[HSE06] GaN, pair made of B incorporated on the Ga sublattice and As incorporated on the N sublattice, charge +1, spin 1/2, about Cs symmetry, nucleus: Ga with 4 N at 1.95 to 2.10 Å, 3.12 Å from the atom with the most spin (remark: the isotropic part lacks core polarization): gallium-69 contact hyperfine constant = -20.1 MHz, anisotropic part (A∥ − a_iso)/2 of the ⁶⁹Ga hyperfine interaction = 1.62 MHz